First-principles data

According to ωB97M-V//ωB97X-D3(BJ), gaseous IrCl(NH2) (name: amidochloroiridium) (remark: not checked against measurements; a ground state's spin is unsure; spin-contaminated) has a vertical electron affinity of 1.80 eV.
At the optB88-vdW//rev-vdW-DF2 level, the SiCl2I2* → SiClI2* + Cl* step on ruthenium/silicon-terminated CsCl-type RuSi(110) (remark: the same calculation in rev-vdW-DF2 missed its lab check; the path may rise further; it probably has a faster way to split; only an estimate, as no saddle converged; further bonds break past the saddle) shows an activation barrier from the adsorbed reactant of 0.09 eV and an energy of the transition state relative to the gas-phase reactant of -1.00 eV.
According to r²SCAN+rVV10, CH3 on O-precovered Ir(111) (quarter monolayer, fcc hollows, 2×2 periodicity) (coverage 0.98 × 10¹⁴ cm⁻², molecular state) has a shortest bond from adsorbate C to surface Ir of 2.10 Å and a largest change in C-H bond length on adsorption of 0.012 Å.
At the r²SCAN ΔSCF on r²SCAN+rVV10 geometries level, a surface Ta atom (bonded to 5 N, and to N and Si of the adsorbate; 0.4 Å below the adsorbate-free surface's top heavy atom) beside reacted SiH3(NiPr2) (split into C6H16NSi (on N and Ta) and H (on Ta)) on clean c-TaN(100) with a distorted structure (adsorption density 0.65 nm⁻²) (remark: its lab check passed, but had no case like this; the thin slab distorts; the surface is metastable, as it has a lower form; the slab is probably too thin, so it may be 0.4 eV off; other products may be lower) shows a core-level Ta 4f7/2 binding-energy shift (relative to the substrate's own line) of -0.02 eV, an initial-state part of the Ta 4f7/2 shift (relative to the substrate's own line) of -0.07 eV and a final-state (screening) part of the Ta 4f7/2 shift (relative to the substrate's own line) of 0.05 eV.
At the PBE0-D3(BJ) level, the gas-phase reaction BeEt2 → BeHEt + C2H4 shows a magnitude of the transition state's imaginary frequency of 504 cm-1, a C-H distance in the transition state (breaking bond) of 1.765 Å, a Be-C distance in the transition state (breaking bond) of 1.837 Å and a Be-H distance in the transition state (forming bond) of 1.398 Å.
According to ωB97M-V//ωB97X-D3(BJ), the CO⁺ + Co(NO)(OH2) + 2e⁻ fragmentation channel of gas-phase Co(CO)(NO)(OH2) under electron impact (remark: not checked against measurements; spin-contaminated) has a thermochemical threshold energy at 0 K of 15.44 eV.
At the r²SCAN+rVV10 level, a lone Mo ad-atom on Ag(110) (remark: the adatom is metastable, as it's lower once it enters or rearranges the surface) shows an energy change on exchange with a surface atom of -0.332 eV.
At the r2SCAN level, AlN (wurtzite), Mg content 16.7% and Si content 16.7% of cation sites ((0001) thin film under +3% biaxial strain, one quasirandom Al32Mg8Si8N48 supercell) (remark: the same calculation in r2SCAN+rVV10 missed its lab check) shows an optical permittivity perpendicular to c of 4.32 and an optical permittivity along c of 4.43.
At the transition-state theory on r²SCAN+rVV10 level, the reaction O-H* + HfCp2Cl2 → O-Hf(C5H5)Cl2* + CpH (HfCp2Cl2 = dichlorobis(cyclopentadienyl)hafnium) at a full inhibitor layer of bis(dimethylamino)dimethylsilane (bound by SiMe2(NMe2)2 + H* → SiC4H12N* + C2H7N; 1.7 per nm²), less one molecule per cell, on amorphous HfO2 with 6.7 OH per 100 Å² of surface (A = 1.19 nm², P = 10 Pa) (remark: not checked against measurements; from a constrained structure, not a true saddle; one patch of a glass that a learned potential made; with estimated vibrations) shows a log10 of the net rate per site in s⁻¹, ignoring competing reactions (150 °C) of -14.9, a log10 of the net rate per site in s⁻¹, ignoring competing reactions (250 °C) of -11.8 and a log10 of the net rate per site in s⁻¹, ignoring competing reactions (350 °C) of -10.2.
At the ωB97M-V//ωB97X-D3(BJ) level, the gas-phase oxidative addition of H2O to MoCl4 to form MoH(OH)Cl4 (remark: this method missed its lab check on activation energies) shows an activation enthalpy at 298 K (from separated reactants, singlet path) of 220.2 kJ/mol.
According to r²SCAN ΔSCF on r²SCAN+rVV10 geometries, a C atom (bonded to O, and to Ru of the surface) of intact adsorbed CO on bare RuAl(110) (coverage 1.00 per nm²) (remark: its lab check passed, but had no case like this) has a core-level C 1s binding energy (from the Fermi level, calibrated to one measured line) of 285.62 eV.
At the dielectric-dependent range-separated hybrid r²SCAN level, free-standing monolayer GaTe shows a calculated band gap of 2.83 eV.